Calculated properties

With r2SCAN meta-GGA, we obtain for tetragonal Co5NbTi4 in P4/mmm, #123 (under 3 GPa) a near-Fermi-level density of states (DOS, window half-width ≈ 0.2 eV) of 0.579 states/eV per atom, a spin polarization P close to the Fermi level of 63.00 % and a largest single-site spin moment (m_max) of 1.538 Bohr magnetons.